Simulation summary

C at the coincidence interface of Al(111) with Al2-terminated α-Al2O3(0001), interfacial solute density of one atom per 0.83 nm², 3:1 surface cells in coincidence at 30°, Al₂O₃ side strained by 2.8% and 2.8% | RPBE (remark: the same calculation in r2SCAN missed its lab check; an idealized interface, with no sites tried inside the Al2O3; the interface's composition is only metastable; a lower, rearranged form isn't counted; the fracture surfaces are metastable; the conductor would break within itself first; the functionals rank two forms differently) | change in Griffith work of interfacial separation per solute atom (Rice-Wang, negative if embrittling), solute on the Al₂O₃ fracture surface 0.00 eV
interfacial Sn in the Cu(111)/N-TiN(111) coincidence interface (N-terminated TiN), interfacial solute density of one atom per 0.66 nm², 4:3 surface cells in coincidence at 30°, TiN side strained by -2.4% and -2.4% | DFT-PBEsol (remark: the same calculation in r2SCAN missed its lab check; an idealized interface, with no sites tried inside the TiN) | solute-induced change in the work of separation per solute atom in the Rice-Wang model, solute on the Cu side after fracture (negative = embrittling) -1.45 eV